1. La2Pt4AuSb3 [P-4m2]: DFT (r2SCAN) Au 5d orbital occupancy per atom 9.7, band center ε_5d − EF of occupied Au states -4.54 eV, Sb 5s orbital occupancy per atom 1.5, band center ε_5s − EF of occupied Sb states -10.39 eV, Sb 5p orbital occupancy per atom 3.4, band center ε_5p − EF of occupied Sb states -4.13 eV
2. RbNb2PSe10 [Pc]: r2SCAN+rVV10 single-crystal elastic constant C44 14.8 GPa, single-crystal elastic constant C55 13.4 GPa, single-crystal elastic constant C66 7.9 GPa, single-crystal elastic constant C15 1.3 GPa, single-crystal elastic constant C25 2.2 GPa, single-crystal elastic constant C35 -14.3 GPa
3. SrGaF6 [R-3m]: DFT (r2SCAN) average Bader volume per Sr atom 16.2 Å3, average Bader volume per Ga atom 6.4 Å3, average Bader volume per F atom 13.1 Å3
4. Sc3Fe2Ge3 [Cmcm]: DFT (r2SCAN) partial DOS of Sc 3d states at EF per eV and Sc atom 0.44, partial DOS of Fe 3d states at EF per eV and Fe atom 0.77, partial DOS of Ge 4s states at EF per eV and Ge atom 0.010, partial DOS of Ge 4p states at EF per eV and Ge atom 0.086
5. Sc2CBi [R-3m]: DFT (r2SCAN) ε″ (interband, 3 eV) 11, ε″ (interband, 5 eV) 8.4
6. Ca2Ag3Ga4Al [P-4m2]: DFT (r2SCAN) 450 nm reflectance 47 %, 550 nm reflectance 51 %, 633 nm reflectance 62 %, 650 nm reflectance 65 %
7. YCrF7 [P21/c]: r2SCAN+U effective valence band density of states (300 K) 8.6e+20 cm^-3, VB1–VB2 splitting in the spin channel of the VBM 0.00 eV, ΔE to VB top of opposite spin 1.25 eV
8. CeTe4Br6 [C2/m]: r2SCAN+rVV10 electron density-of-states effective mass 13 m_e, effective density of states in the conduction band at room temperature 1.2e+21 cm^-3, splitting between the lowest and second-lowest conduction bands 0.00 eV, effective hole mass 1.4 m_e, hole DOS mass mdh 2.3 m_e, effective valence band density of states (300 K) 8.6e+19 cm^-3
9. Sr2AgAuAs2 [P-6m2]: r2SCAN+rVV10 average Bader volume per Sr atom 18.8 Å3, average Bader volume per Ag atom 23.8 Å3, average Bader volume per Au atom 27.4 Å3, average Bader volume per As atom 28.8 Å3
10. V5CrRu2 [I4/mmm]: DFT (r2SCAN) Drude plasma energy ħΩ_p 4.50 eV, RMS Fermi velocity 5.17 ×10⁵ m/s, interconnect figure of merit ρλ 14.2 ×10⁻¹⁶ Ω m², lowest plasma frequency ωp 3.98 eV, largest principal value of ωp 4.73 eV, ρλ product along the best axis 13.1 ×10⁻¹⁶ Ω m²
11. KNa2H3 [P-3m1]: hybrid DFT (HSE06) calculated minimum vertical gap between the valence and conduction bands 4.57 eV, calculated E_gap with SO coupling 4.54 eV
12. InSnBr3 [R-3]: r2SCAN+rVV10 shortest Sn–Br distance 2.77 Å, shortest In–Br distance 3.22 Å
13. NaDySe2 [R-3m]: r2SCAN+rVV10 effective mass of electrons 0.49 m_e
14. NaSmCl4 [P-1]: r2SCAN+rVV10 shifted to the HSE06 gap (remark: 4f levels left out) energy at which direct absorption first reaches 1 per micrometre 5.88 eV, calculated excess of the optical onset over the energy gap 0.18 eV, energy at which direct absorption first reaches 10 per micrometre 6.26 eV, direct contribution to the absorption coefficient at 589 nm 0.00 per μm, ideal solar cell efficiency η (thickness L = 0.5 μm, direct absorption) 0.0 %
15. Y3Rh2 [R-3]: DFT (r2SCAN) single-crystal elastic constant C11 116 GPa, single-crystal elastic constant C12 61.8 GPa, single-crystal elastic constant C13 66.4 GPa, single-crystal elastic constant C33 102 GPa, single-crystal elastic constant C44 22.1 GPa, single-crystal elastic constant C14 -4.2 GPa
16. BaCu3Sb2 [C2/m]: DFT (r2SCAN) Drude plasma energy ħΩ_p 3.04 eV, RMS Fermi velocity 5.40 ×10⁵ m/s, interconnect figure of merit ρλ 30.1 ×10⁻¹⁶ Ω m², lowest plasma frequency ωp 1.91 eV, largest principal value of ωp 3.94 eV, ρλ product along the best axis 19.0 ×10⁻¹⁶ Ω m²